Calculated properties

1. barium tin sulfide Ba2SnS4 (#40), (010) surface plane, terminated by half a layer of Ba over S: r2SCAN+rVV10 E_surf 0.6 J/m2
2. K2B12F12 (#15), (010) surface plane, terminated by 2 F over half a layer of K and 2 F: DFT (r2SCAN) E_surf 0.2 J/m2
3. intermetallic ZrCoBi (#216), (110) surface plane, terminated by ZrCoBi over ZrCoBi: DFT (r2SCAN) E_surf 1.6 J/m2
4. CaSi2B2O8 (#2), (100) surface plane, terminated by O over SiO: DFT (r2SCAN) E_surf 0.7 J/m2
5. NiCoAsO6 (P-31c), (0001) surface, ending in half a plane of Ni over 3 O: DFT (r2SCAN) E_surf 0.9 J/m2
6. Ca3NbO6 (P21/c), (10-2) surface, ending in half a plane of Ca over O: DFT (r2SCAN) E_surf 0.6 J/m2
7. Mg13Co (C2/m), (110) surface, ending in Mg over Mg, Mg and 2 Mg: DFT (r2SCAN) E_surf 0.7 J/m2
8. intermetallic Hf2Pt3 (#139), (101) surface plane, terminated by half a layer of Pt over Pt and Hf: DFT (r2SCAN) E_surf 2.2 J/m2
9. barium nickel silicide BaNi2Si (#59), (011) surface plane, terminated by Ba over Ni: DFT (r2SCAN) E_surf 1.2 J/m2
10. calcium vanadium oxide CaV2O4 (#14), (010) surface plane, terminated by O over O and Ca: r2SCAN+U E_surf 1.6 J/m2
11. Mo4O11 (Pnma), (100) surface, ending in half a plane of O over MoO: DFT (r2SCAN) E_surf 0.6 J/m2
12. AgOCN (#11), (001) surface plane, terminated by O over C and N: r2SCAN+rVV10 E_surf 0.4 J/m2
13. magnesium titanium nitride MgTi3N4 (#65), (201) surface plane, terminated by MgTi3N4 over MgTi3N4: DFT (r2SCAN) E_surf 1.4 J/m2
14. calcium tin fluoride CaSnF6 (#225), (110) surface plane, terminated by 2 F over CaSnF2: DFT (r2SCAN) E_surf 0.6 J/m2
15. elpasolite Cs2NaBiF6 (#225), (100) surface plane, terminated by half a layer of Cs2F2 over NaBiF4: DFT (r2SCAN) E_surf 0.3 J/m2
16. Mn3NiN antiperovskite, (110) surface plane, terminated by half a layer of Mn over MnNiN: DFT (r2SCAN) E_surf 1.7 J/m2
17. intermetallic Rh3Ga5 (#2), (01-1) surface plane, terminated by half a layer of Ga over 2 Ga and Rh: DFT (r2SCAN) E_surf 1.4 J/m2
18. orthorhombic Sr2Ge (#62), (001) surface plane, terminated by Sr over Ge: DFT (r2SCAN) E_surf 0.6 J/m2
19. wurtzite InAs (#186), (10-10) surface plane, terminated by InAs over InAs: r2SCAN+rVV10 E_surf 0.6 J/m2 [measured: InAs (F-43m): surface energy = 0.43 J/m² (single crystal, (110) face, indentation)]
20. Na2LiGaAs2 (Cmce), (130) surface, ending in Na over As, Na, LiGa, As, Na and As: DFT (r2SCAN) E_surf 0.5 J/m2
21. nickel palladium silicide Ni7PdSi8 (#2), (010) surface plane, terminated by Ni over Si and Ni: DFT (r2SCAN) E_surf 1.9 J/m2
22. ordered BaSe0.8S0.2 (#71), (001) surface plane, terminated by half a layer of BaS over BaSe: r2SCAN+rVV10 E_surf 0.7 J/m2
23. intermetallic CaMnBi2 (#129), (100) surface plane, terminated by CaMnBi2 over CaMnBi2: r2SCAN+rVV10 E_surf 0.8 J/m2
24. lanthanum iron iodide La2Fe2I (#194), (10-14) surface plane, terminated by Fe2I over 2 La: r2SCAN+rVV10 E_surf 1.0 J/m2